DFT results

We ran BLYP on a (110)-oriented MnPtSb surface (space group F-43m, No. 216) (6.6 Å thick film) and found that its net magnetization is 1.34 μB/atom.

When a (110)-oriented Ti2CN surface (space group P4/mmm, No. 123) (8.5 Å thick film) is calculated with PBEsol, the specific surface energy is 1.60 J m-2.

When a (100)-oriented FeB-type hafnium monosilicide surface (3.4 Å thick film) is calculated with PBEsol, the WF is 3.24 eV.

When a (010)-oriented WIrO4 surface (space group Cmmm, No. 65) (6.8 Å thick film) is calculated with WC (remark: doubtful: it includes the strain energy of another functional's geometry), the specific surface energy is 1.31 J m-2.